Calculated properties

Li2CuO2 (C2/c), -0.5% uniaxial strain along [100]; LDA; maximum first-shell Cu–neighbour separation r_max 1.816 Å
CoAu2Cu (C2/m), +2% biaxial strain in the (100) plane; PBEsol; maximum first-shell Cu–neighbour separation r_max 2.862 Å; relative change in the (100) interplanar spacing -1.829 %
CuCrHfSe4 (P2/m), -1% uniaxial strain along [001]; PBEsol; maximum first-shell Cu–neighbour separation r_max 2.633 Å; strain averaged over the two transverse directions 0.265 %
Cu3 P1 S4 (Pm), +0.8% isotropic strain within the (001) plane; r2SCAN; maximum first-shell Cu–neighbour separation r_max 2.362 Å; relative change in the (001) interplanar spacing -0.671 %
CuPd5P2As2 (Fmm2); PBEsol; maximum first-shell Cu–neighbour separation r_max 2.826 Å
Hf4AuCu (C2/m), -1% biaxial strain in the (001) plane; PBE; maximum first-shell Cu–neighbour separation r_max 3.247 Å; relative change in the (001) interplanar spacing 0.959 %
Cu4 Nb1 Ti1 (Amm2), -1% isotropic strain within the (001) plane; r2SCAN; maximum first-shell Cu–neighbour separation r_max 2.864 Å; relative change in the (001) interplanar spacing 1.149 %
Ag1 Al2 Cu1 (P2/m), -1.2% isotropic strain within the (001) plane; PBE; maximum first-shell Cu–neighbour separation r_max 2.868 Å; relative change in the (001) interplanar spacing 1.486 %
Ag3CuIn8 (C222), -0.8% uniaxial strain along [100]; r2SCAN; maximum first-shell Cu–neighbour separation r_max 2.900 Å; strain averaged over the two transverse directions 0.282 %